When the reaction Y-O-H* + Ti(OMe)4 → Y-O-Ti(OMe)3* + MeOH (next cycle's ligand exchange; following O-H* + YCp3 → O-Y(C5H5)2* + CpH and then O-Y(C5H5)2* + H2O → O-Y(C5H5)(OH)* + CpH and then O-Y(C5H5)(OH)* + H2O → O-Y(OH)2* + CpH; the grafted Y is bonded to three O and one OH of the surface) on α-cristobalite SiO2(101) with 4.9 single silanols per nm² (1.63 nm² cell) is calculated with r2SCAN+rVV10 (remark: a surface group had already gained or lost an atom, unlike in the equation; the reference surface relaxed to a lower form; the starting fragment isn't quite the equation's), the slab HOMO energy vs. vacuum after reaction (any gas-phase product removed) is -6.74 eV, the E_LUMO of the reacted slab vs. vacuum (any gas-phase product removed) is -1.78 eV and the reaction-induced change in the cell's outward surface dipole, with any gaseous byproduct removed, relative to the surface before the step is -0.19 e Å.